| Crystal | System | Functional | Remark | ΔE_seg for the lowest-energy segregation site, bulk RuAl substitutional reference (negative = attractive) [eV] |
|---|---|---|---|---|
| Ru-substituting Al at the [001] symmetric tilt Σ5 (310) grain boundary in CsCl-type RuAl | boundary-plane supercell of 0.84 nm² containing one antisite atom | r2SCAN | not checked against measurements | -1.10 |